Crystal  System  Method  Remark  Result
amorphous HfO2 surface bearing 6.7 OH groups per nm²  diethylzinc adsorbed on a full inhibitor layer of aniline (bound by aniline + OH* → C6H6N* + H2O; 4.2 per nm²), less one molecule per cell,, in-plane cell area 1.19 nm²  ωB97M-V//r2SCAN+rVV10  not checked against measurements; one patch of a glass that a learned potential made  molecular adsorption energy (negative if bound) -0.89 eV
pristine TiN(100)  reaction C4H10N* + H2 → BuNH2 + H* at a full inhibitor layer of butylamine (bound by BuNH2 → C4H10N* + ½ H2; 5.6 per nm²), in-plane cell area 1.78 nm²  optB88-vdW//r2SCAN+rVV10  r2SCAN+rVV10 missed its lab check on layers' densities and losses  activation barrier (from the adsorbed state) 0.30 eV; transition-state energy (relative to the separated reactants) 0.26 eV; reaction energy (from the separated reactants to the adsorbed products) -0.28 eV; reaction energy (from the separated reactants to the separated products) 1.71 eV; reaction energy (from the separated reactants to the separated products, with the surface annealed) 1.35 eV; desorption energy of the gaseous product 1.99 eV
amorphous Ta2O5 (4.7 OH nm⁻²) after the ligand exchange O-H* + RuCp2 → O-Ru(C5H5)* + CpH  reaction Ru(C5H5)* + H2 → RuH(C5H5)* + H* (with that H on an atom that held the fragment), supercell area 1.27 nm², p_gas = 10 Pa  transition-state theory on optB88-vdW//r2SCAN+rVV10  not checked against measurements; a bond of the adsorbed molecule is much longer than in the gas; one patch of a glass that a learned potential made; the adsorbed and transition states count from slightly different forms of the surface; the product can fall back, so it assumes a further step that takes 1 s; the slab has a lower form  log10 of the net rate per site in s⁻¹, ignoring competing reactions (150 °C) -12.9; log10 of the net rate per site in s⁻¹, ignoring competing reactions (250 °C) -12.5; log10 of the net rate per site in s⁻¹, ignoring competing reactions (350 °C) -12.1; log10 of the net rate per site in s⁻¹, ignoring competing reactions (450 °C) -11.9
clean Ru(0001) surface  bis(cyclopentadienyl)cobalt adsorbed on a full inhibitor layer of butanethiol (bound by BuSH → C4H9S* + ½ H2; 5.7 per nm²), less one molecule per cell,, in-plane cell area 1.57 nm²  transition-state theory on rev-vdW-DF2//r2SCAN+rVV10  not checked against measurements; with estimated vibrations  log10 of the rate constant of molecular desorption in s⁻¹ (150 °C) 12.3
amorphous SiO2 surface bearing 4.1 OH groups per nm²  reaction O-[C3H9Si]* + Cu(dmap)2 → O-Cu(dmap)* + [C3H9Si]dmap (Cu(dmap)2 = bis(1-dimethylamino-2-propoxo)copper) at a full inhibitor layer of (dimethylamino)trimethylsilane (bound by SiMe3(NMe2) + H* → SiC3H9* + C2H7N; 2.8 per nm²), less one molecule per cell,, in-plane cell area 1.45 nm²  r2SCAN+rVV10  not checked against measurements; one patch of a glass that a learned potential made; the slab has a lower form  reaction energy (from the separated reactants to the adsorbed products) 0.21 eV; reaction energy (from the separated reactants to the separated products) 0.75 eV
bare W(110)  tris(dimethylamino)silane adsorbed on a full inhibitor layer of aniline (bound by aniline → C6H6N* + ½ H2; 2.7 per nm²), 1.48 nm² cell  transition-state theory on r2SCAN+rVV10  not checked against measurements; with estimated vibrations  Arrhenius activation energy of molecular desorption (250 °C) 0.73 eV; log10 of the prefactor of molecular desorption in s⁻¹ (250 °C) 18.3; log10 of the rate constant of molecular desorption in s⁻¹ (150 °C) 9.6; log10 of the rate constant of molecular desorption in s⁻¹ (250 °C) 11.3; log10 of the rate constant of molecular desorption in s⁻¹ (350 °C) 12.4
amorphous MoO3 slab with a surface OH density of 4.1 per nm², modeling the native oxide on molybdenum  MoO2Cl2 adsorbed on a full inhibitor layer of pyridine (bound by pyridine → C5H4N* + H*; 2.0 per nm²), less one molecule per cell,, supercell area 1.46 nm², p_gas = 10 Pa  transition-state theory on rev-vdW-DF2//r2SCAN+rVV10  not checked against measurements; a better pose may have been missed; its electronic state is in doubt; one patch of a glass that a learned potential made; with estimated vibrations  log10 of the equilibrium fractional coverage by the intact molecule, ignoring reactions (400 °C) -6.7
a-Al2O3/O-Co(C5H5)* with 7.2 OH nm⁻², formed via O-H* + CoCp2 → O-Co(C5H5)* + CpH  reaction Co(C5H5)* + H2 → CoH(C5H5)* + H* (with that H on an atom that held the fragment), supercell area 1.11 nm², p_gas = 10 Pa  transition-state theory on rev-vdW-DF2//r2SCAN+rVV10  not checked against measurements; includes a rearrangement of the surface; its electronic state is in doubt; one patch of a glass that a learned potential made; the precursor's own reaction is doubtful; the product can fall back, so it assumes a further step that takes 1 s; the product is barely a minimum; the reference surface isn't in its lowest form; the slab has a lower form; with estimated vibrations  log10 of the net rate per site in s⁻¹, ignoring competing reactions (150 °C) -15.6; log10 of the net rate per site in s⁻¹, ignoring competing reactions (250 °C) -15.0; log10 of the net rate per site in s⁻¹, ignoring competing reactions (350 °C) -14.5; log10 of the net rate per site in s⁻¹, ignoring competing reactions (450 °C) -14.2
a-Si3N4 with an areal density of 4.3 per nm² for NH2 and 4.3 per nm² for NH  reaction N-H* + CCTBA → N-Co2(CO)6(C6H10·H)* (with further changes of bonds; CCTBA = dicobalt hexacarbonyl tert-butylacetylene), in-plane cell area 1.16 nm²  r2SCAN+rVV10  one patch of a glass that a learned potential made; the slab has a lower form  Bader charge of the reacting N atom at the transition state -1.60 e; Bader charge of the reacting H atom at the transition state 0.29 e; Bader charge of the reacting C atom at the transition state -0.29 e; Bader charge of the reacting Co atom at the transition state 0.84 e
amorphous WO3 with 4.1 OH per nm² (a model of tungsten's native oxide), carrying the product of O-H* + Ru(dmpd)2 → O-Ru(dmpd)* + Hdmpd  reaction Ru(dmpd)* + H2 → RuH* + Hdmpd, 1.46 nm² cell, gas at 10 Pa  transition-state theory on rev-vdW-DF2//r2SCAN+rVV10  not checked against measurements; a structure isn't fully relaxed; one patch of a glass that a learned potential made; the precursor's own reaction is doubtful; the product can fall back, so it assumes a further step that takes 1 s  log10 of the net rate per site in s⁻¹, ignoring competing reactions (150 °C) -8.9; log10 of the net rate per site in s⁻¹, ignoring competing reactions (250 °C) -9.3; log10 of the net rate per site in s⁻¹, ignoring competing reactions (350 °C) -9.6; log10 of the net rate per site in s⁻¹, ignoring competing reactions (450 °C) -9.8
clean Cu(111) surface  reaction Hf(MeCp)2Me2 → C14H19Hf* + H* (by C-H scission; Hf(MeCp)2Me2 = dimethylbis(methylcyclopentadienyl)hafnium) at a full inhibitor layer of butanethiol (bound by BuSH → C4H9S* + ½ H2; 6.1 per nm²), less one molecule per cell,, supercell area 1.48 nm², p_gas = 10 Pa  transition-state theory on rev-vdW-DF2//r2SCAN+rVV10  not checked against measurements; a product has no bond to the surface, and might desorb; an unconfirmed saddle; with estimated vibrations  log10 of the reverse rate constant in s⁻¹ (250 °C) -0.5
H-terminated Si(110) (one H per top-layer Si atom)  bis(cyclopentadienyl)ruthenium adsorbed, in-plane cell area 1.25 nm²  ωB97M-V//r2SCAN+rVV10  not checked against measurements  molecular adsorption energy (negative if bound) -0.51 eV
product state of O-H* + MoCp2H2 → O-MoH(C5H5)2* + H2 on a-TiO2 at 4.1 OH nm⁻²  H2 adsorbed, supercell area 1.46 nm², p_gas = 10 Pa  transition-state theory on HSE06-D3(BJ)//r2SCAN+rVV10  not checked against measurements; one patch of a glass that a learned potential made  log10 of the equilibrium fractional coverage by the intact molecule, ignoring reactions (250 °C) -6.9
clean Mo(110) surface  reaction [C4H11O3Si]H* + MoCl5 → [C4H11O3Si]MoCl4* + HCl at a full inhibitor layer of butyltrihydroxysilane (bound by Si(nBu)(OH)3 → SiC4H11O3* + ½ H2; 5.2 per nm²), supercell area 1.54 nm², p_gas = 10 Pa  transition-state theory on optB88-vdW//r2SCAN+rVV10  not checked against measurements; an unconfirmed saddle; each molecule is taken to wait as the bound ion; the reference layer relaxed to a lower form; with estimated vibrations  log10 of the reaction probability per collision (400 °C) -5.3
clean c-TaN(100), distorted  MoCl5 adsorbed on a full inhibitor layer of butylphosphonic acid (bound by BuPO3H2 → PC4H10O3* + ½ H2; 5.2 per nm²), in-plane cell area 1.54 nm²  transition-state theory on optB88-vdW//r2SCAN+rVV10  not checked against measurements; each molecule is taken to wait as the bound ion; its electronic state is in doubt; the adsorbed precursor is ionized, so this holds only at about one per cell; the ideal slab's distortion is peculiar to this cell; with estimated vibrations  Arrhenius activation energy of molecular desorption (400 °C) 1.85 eV; log10 of the rate constant of molecular desorption in s⁻¹ (250 °C) -1.1; log10 of the rate constant of molecular desorption in s⁻¹ (400 °C) 3.0; log10 of the rate constant of molecular desorption in s⁻¹ (550 °C) 5.5